tetragonal NbZnGa (P4/nmm), (100) surface, 9.2-Å-thick slab
functional: PBEsol
vacuum work function: 4.45 eV

Ti4Ag2Al9Fe (Cmmm), middle pair
functional: EAM (force field)
pair association energy (negative favors association): 0.047 eV

orthorhombic CdZn₃Si₂O₈ (Imm2), Sn(Si), site fraction 1/4
functional: TM
remark: doubtful: it includes the strain energy of another functional's geometry
substitution energy E_sub: 2.88 eV

tetragonal ordered Mg₀.₅Zn₀.₅Pd (I4/mmm), Pd(Zn)×, 32-atom host supercell
functional: HSE06
DOS within ~0.4 eV of EF: 0.196 states/eV per atom

Cu3Au-type VPt₃, Zn(Pt), site fraction 1/24
functional: r2SCAN
DOS within ~0.4 eV of EF: 0.806 states/eV per atom
spin polarization P close to the Fermi level: 64.02 %
total magnetic moment per cell: 12.01 μ_B
max. atomic spin moment ms: 1.829 μ_B

rhombohedral Ru (R3̄m), (112̄0) surface, 6.7-Å-thick slab
functional: PBEsol
surface formation energy: 3.63 J m-2

orthorhombic LaIrAl (Pnma)
functional: r2SCAN
unit cell dimension a: 7.186 angstrom
b-axis lattice constant: 4.271 angstrom
lattice parameter c: 8.221 angstrom

tetragonal LaYPd₅Ga₂ (P4/mmm)
functional: SG4
DOS within ~0.4 eV of EF: 0.502 states/eV per atom

rhombohedral Nb₂O₃ (R3̄)
functional: PET-OMat-S (machine-learned potential)
atomic volume: 14.1 A^3/atom

orthorhombic Cs₄Ag₂PBi (Amm2), Ag(Bi)×, 32-atom host supercell, chemical potentials taken from the elemental phases
functional: SCAN+rVV10
remark: doubtful: it includes the strain energy of another functional's geometry
energy of formation: 2.61 eV

tetragonal TiMoSn (I4/mmm), (110) surface, 6.7-Å-thick slab
functional: r2SCAN+D3(BJ)
remark: doubtful: it includes the strain energy of another functional's geometry
surface formation energy: 1.99 J m-2

orthorhombic ZrSnS₃Se (Pmn2₁), two-dimensional (2D) nanosheet, 1 layer thick
functional: HISS+SOC
calculated lowest direct bandgap: 1.948 eV

tetragonal Sr₄Pd₄Au₄As₄Bi₃Sb (I4mm)
functional: HSEsol
DOS within ~0.4 eV of EF: 0.335 states/eV per atom
mixing enthalpy with respect to P4/nmm SrPdAuAsSb and P4/nmm SrPdAuAsBi: -2.944 meV atom⁻¹

monoclinic BaPt₂GeBi (P2₁/m), (100) surface, 9.5-Å-thick slab
functional: HISS
remark: doubtful: it includes the strain energy of another functional's geometry
surface formation energy: 0.66 J m-2

tetragonal Ag₆GeSO₈ (I4₁/amd), Mo(Ag) (5-fold site), site fraction 1/12
functional: r2SCAN
remark: doubtful: the run may have ended in a false, metastable or unconverged electronic or spin state
total magnetic moment per cell: 1 μ_B
max. atomic spin moment ms: 0.517 μ_B

monoclinic Ir₄Al₂InSn₃ (Pm)
functional: OFR2
remark: doubtful: it includes the strain energy of another functional's geometry
heat of formation: -0.39 eV atom⁻¹

Hg5ZnSeTe5 (P1), As substituting for Te (site 4 of 5), 1 in 15
functional: HSE06
remark: doubtful: it includes the strain energy of another functional's geometry
substitution energy E_sub: 1.25 eV

orthorhombic Ti₂NbVO₈ (Immm), Ru(Ti), site fraction 1/8
functional: PBEsol
substitution energy E_sub: 5.62 eV

tetragonal Mg₂HfIn (P4/mmm), Ge(In), site fraction 1/8
functional: r2SCAN
DOS within ~0.4 eV of EF: 0.401 states/eV per atom

cubic AgAuPdSn (F4̄3m), (110) surface, 13.8-Å-thick slab
functional: HSE06
DOS within ~0.2 eV of EF: 0.277 states/eV per atom

BaCuSn (P63/mmc), neutral Sn interstitial, 24-atom cell, from the pure elements
functional: r2SCAN
remark: doubtful: a label or description may not fit the structure that was computed
energy of formation: -0.40 eV

rhombohedral SrAgIn₂ (R3̄m)
functional: LDA
DOS within ~0.2 eV of EF: 0.487 states/eV per atom
average vF: 5.800 10⁵ m/s

tetragonal Ca₂Cu₄SiAs₃ (P4̄m2)
functional: HSE06
atomic volume: 17.4 A^3/atom

V9Te7Se (P1)
functional: BEEF-vdW
remark: doubtful: it includes the strain energy of another functional's geometry
heat of formation: -0.30 eV atom⁻¹